Computed values

Fr2WI6 in Fm-3m, cubic; HSE; calculated E_g (direct): 1.13 eV
Bi2O3 (bismuth trioxide) in P1, triclinic; HSE; calculated E_g (direct): 2.66 eV; calculated E_g^SOC: 2.33 eV; calculated spin-orbit-corrected direct band-gap energy: 2.35 eV [lab value: Bi2O3 (phase not stated): band gap 2.8 eV (n-type); Bi2O3 (β, tetragonal, P-421c): band gap 2.58 eV]